Ba8Pt8Te8SeO47 (space group P1) by r2SCANh → atomic volume 16 Å³ per atom
Ag7CuO28P8 (space group C2, #5) by r2SCAN meta-GGA → frequency of the softest optical mode at the Brillouin-zone center 33 cm-1
Cu13Si2 (space group P-1) by r2SCAN meta-GGA → shear modulus of elasticity 52 GPa, elastic modulus (E) 141 GPa
Zr5Al3N (space group P63/mcm), interstitial Mg by r2SCAN meta-GGA → net cell magnetic moment change ΔM for one added Mg atom 0.00 μB
AsSe4Te (space group C2/m, #12) by r2SCAN+D3 → exfoliation energy normalised by in-plane area 23.2 meV Å⁻², non-dispersion part of the exfoliation energy 6.36 meV Å⁻²
O24Pb7Ti8Zn (space group Pm-3m, #221), gap: HSE06, wavelength: 589, thickness: 500 by HSE06 (with r2SCAN's spin-orbit coupling added) → bandgap calculated with spin–orbit coupling (SOC) 2.34 eV, calculated difference between the minimum direct and fundamental band gaps including spin–orbit coupling 0.35 eV
ScSe2 (space group C2/m, #12), interstitial Mg (Mg_i) by a hydrogen-like model (on r2SCAN's band mass) (remark: a hydrogen-like estimate) → deepest defect level measured from the nearest band edge 0.09 eV
Y7HgMn8Te8O48 (space group P1) by r2SCAN+U → B0 147 GPa
CaAg2Bi2 (space group P4/nmm) by r2SCAN+rVV10 → atomic volume 27 Å³ per atom
CuInMgTe3(110) surface (space group I-42d, #122) by r2SCAN+rVV10 → VBM depth below vacuum 5.1 eV
Ca24O36Ru5W (space group P-1, #2) by r2SCAN meta-GGA (remark: the magnetic order is undecided) → net magnetic moment μ 0.1 μB/atom
α-MoO3 (space group Pnma) by r2SCAN meta-GGA → E_form -2.0 eV per atom; vs measured: formation enthalpy = -180 kcal/mol